With PW91, we obtain for TiNb2Si6 [C222] a calculated E_g of 0.00 eV.
With r2SCAN+rVV10, we obtain for Ga5SbSe2Te7 [P3m1] a N(E) within ~0.4 eV of E_F of 0.327 states/eV per atom.
Calculations on B2NSb [P-6m2] with rev-vdW-DF2 yield a volume per atom of 15.4 Å³/atom.
With PBE, we obtain for an ultrathin sheet of MoReSe4 (on the lattice of MoReS4) a N(E) within ~0.2 eV of E_F of 0.370 states/eV per atom.